{"formula": "Cd3In2Se6", "sg": "#146", "xc": "r²SCAN", "density [g/cm³]": 5.32, "energy above competing phases [meV/atom]": 20, "cohesive energy [eV/atom]": 2.84}
{"formula": "TiTa8", "sg": "#139", "xc": "r²SCAN", "remark": "the magnetic order is undecided", "magnetic moment [μB/atom]": 0.00}
{"formula": "MnRh4Sn6(31-2) surface", "sg": "#121", "xc": "r²SCAN", "surface energy [J/m2]": 1.18}
{"formula": "spinel MnFe2O4", "sg": "#227", "xc": "r²SCAN+U", "largest atomic moment [μB]": 3.99, "magnetisation [T]": 0.75, "lead of parallel spins over the best other order [meV per magnetic atom]": -170, "measured": "ordered moment 4.6 μB (spinel, powder, for Mn, 4.2 K, mean over tetrahedral A site, about 81% Mn, rest Fe, neutron diffraction), saturation magnetisation 0.5 T (spinel, saturation)"}